DFT results

Task: estimate the r2SCAN result for Mg₂ZrPt₅ (space group I4/mmm, #139) (remark: metallic, and in good metals electrons carry most of the heat).
Answer: bulk over shear modulus 2.14, longitudinal sound speed 4.46 km/s, transverse sound speed 2.40 km/s, mean sound speed 2.68 km/s, Debye temperature 317 K and minimum lattice thermal conductivity 0.82 W/(m K)

Task: estimate the r2SCAN result for Mn₄AlSiC₂ (space group P6̄m2, #187) (remark: metallic, and in good metals electrons carry most of the heat).
Answer: bulk over shear modulus 1.94, longitudinal sound speed 7.36 km/s, transverse sound speed 4.07 km/s, mean sound speed 4.53 km/s, Debye temperature 610 K and minimum lattice thermal conductivity 1.8 W/(m K)

Q: What does r2SCAN give for Y₃Zn₂Al (space group P4/mmm, #123) (remark: metallic, and in good metals electrons carry most of the heat)?
A: The bulk over shear modulus is 1.66, the longitudinal sound speed is 4.82 km/s, the transverse sound speed is 2.79 km/s, the mean sound speed is 3.10 km/s, the Debye temperature is 324 K and the minimum lattice thermal conductivity is 0.72 W/(m K).

Task: estimate the r2SCAN result for Ti₂TaFe₃ (space group P4/mmm, #123) (remark: metallic, and in good metals electrons carry most of the heat).
Answer: bulk over shear modulus 1.89, longitudinal sound speed 5.54 km/s, transverse sound speed 3.08 km/s, mean sound speed 3.43 km/s, Debye temperature 429 K and minimum lattice thermal conductivity 1.1 W/(m K)

Task: estimate the r2SCAN result for YAu₂Sn (space group Fm3̄m, #225) (remark: metallic, and in good metals electrons carry most of the heat).
Answer: bulk over shear modulus 5.69, longitudinal sound speed 3.23 km/s, transverse sound speed 1.22 km/s, mean sound speed 1.38 km/s, Debye temperature 148 K and minimum lattice thermal conductivity 0.41 W/(m K)

Q: What does r2SCAN give for TiSnGeO6 (space group P-31c)?
A: The bulk over shear modulus is 1.94, the longitudinal sound speed is 8.00 km/s, the transverse sound speed is 4.42 km/s, the mean sound speed is 4.92 km/s, the Debye temperature is 670 K and the minimum lattice thermal conductivity is 2.0 W/(m K).

Q: What does r2SCAN+U+rVV10 give for Mn₂ZrF₈·6H₂O (space group C2/c, #15)?
A: The bulk over shear modulus is 2.88, the longitudinal sound speed is 4.95 km/s, the transverse sound speed is 2.41 km/s, the mean sound speed is 2.71 km/s, the Debye temperature is 388 K and the minimum lattice thermal conductivity is 1.3 W/(m K).

Q: What does r2SCAN give for MnCoIrSi (space group F4̄3m, #216) (remark: metallic, and in good metals electrons carry most of the heat)?
A: The bulk over shear modulus is 2.52, the longitudinal sound speed is 5.73 km/s, the transverse sound speed is 2.92 km/s, the mean sound speed is 3.27 km/s, the Debye temperature is 421 K and the minimum lattice thermal conductivity is 1.2 W/(m K).